Simulation summary

Within HSE12s+SOC, Tl2PBi (I-42d, No. 122) is found to have a computed E_gap of 0.0 eV.
Within HSE06, Sc2AlN3 (I4/mmm) (at 1.5 GPa) is found to have a V/N of 10 A^3/atom.